{"formula": "reactant complex of the gas-phase reaction MoH2Cp2 + HOSiH2OSiH2OH → MoH(OSiH2OSiH2OH)Cp2 + H2", "case": "singlet; second reactant: a molecular model of a pair of neighbouring silanols; surface modeled: silica", "xc": "ωB97X-D3(BJ)", "Mo-H internuclear distance for the bond broken in going from reactants to products [angstrom]": 1.67, "molybdenum-hydrogen bond order from Mayer analysis for the bond that the reaction breaks": 0.81, "H-O internuclear distance for the bond broken in going from reactants to products [angstrom]": 0.98, "hydrogen-oxygen bond order from Mayer analysis for the bond that the reaction breaks": 0.88, "Mo–O distance (bond formed in the reaction) [angstrom]": 3.66, "Mayer bond order for the molybdenum–oxygen bond established in the course of the reaction": 0.00}